{"formula": "Ga2GeSe", "sg": "I-42d", "xc": "G0W0 from r²SCAN, with spin-orbit coupling where it matters, averaged at 300 K, over all directions", "mean effective mass of conduction electrons from one-shot GW [m_e]": 0.07}
{"formula": "TlYS4 (thallium yttrium sulfide)", "sg": "I4/mcm", "xc": "G0W0 from r²SCAN, with spin-orbit coupling where it matters, averaged at 300 K, over all directions", "mean effective mass of conduction electrons from one-shot GW [m_e]": 0.53}
{"formula": "Li4CdP2 (lithium cadmium phosphide)", "sg": "Cc", "xc": "G0W0 from r²SCAN, with spin-orbit coupling where it matters, averaged at 300 K, over all directions", "mean effective mass of conduction electrons from one-shot GW [m_e]": 0.39}
{"formula": "TiSn5O12 (titanium tin oxide)", "sg": "P-421m", "xc": "G0W0 from r²SCAN, with spin-orbit coupling where it matters, averaged at 300 K, over all directions", "mean effective mass of conduction electrons from one-shot GW [m_e]": 0.35}
{"formula": "Ge2SeZn", "sg": "Pmn21", "xc": "G0W0 from r²SCAN, with spin-orbit coupling where it matters, averaged at 300 K, over all directions", "mean effective mass of conduction electrons from one-shot GW [m_e]": 0.13}
{"formula": "NaPS2Sc2", "sg": "R-3m", "xc": "G0W0 from r²SCAN, with spin-orbit coupling where it matters, averaged at 300 K, over all directions", "mean effective mass of conduction electrons from one-shot GW [m_e]": 0.55}